Simulation summary

With v2-sregTM, we obtain for VTa2NbC4 (I-4m2) a density of states within about 0.4 eV of the Fermi energy of 0.449 states/eV per atom. Calculations on a film with its surfaces parallel to the (10-10) planes of La6GaSn2 (≈7-Å-thick layer with the outermost La substituted by Sc, indices in the ordered crystal's lattice basis) with HSE yield a calculated bandgap energy of 0.00 eV. With PET-MAD-S 1.6 (machine-learned potential), we obtain for HgZn2SSe2 (Cm) a GH of 24.28 GPa, a VRH-averaged elastic modulus E of 64.11 GPa, a ν (Hill average) of 0.320, a vL (polycrystal) of 3.877 km/s, a S-wave velocity of the polycrystalline material of 1.995 km/s and a Debye characteristic temperature from elastic data of 231.7 K. With r²SCAN, we obtain for a neutral missing germanium atom (next to 2 Ge, 4 Sc and 3 Y) in YScGe2 (Pmc21) (32-atom supercell, elemental reference states) a formation enthalpy of 2.28 eV. With r2SCAN+D3(BJ), we obtain for Rh2Pd3(10-11) (R-3m) (9.4 Å thick film) an electron work function of 4.87 eV. With HSE, we obtain for Pt5Al(101) (P4/mmm) (10.8 Å thick film) (remark: doubtful: it includes the strain energy of another functional's geometry) an E_surf of 1.65 J m-2. With r²SCAN, we obtain for Sr2Ga3(001) (Cmcm) (6.5 Å thick film) a density of states within about 0.2 eV of the Fermi energy of 0.676 states/eV per atom. Calculations on a neutral missing zirconium atom in ScZrTiAl (P4/nmm) (calculated in a cell of 32 atoms) with LDA yield a density of states within about 0.4 eV of the Fermi energy of 1.168 states/eV per atom.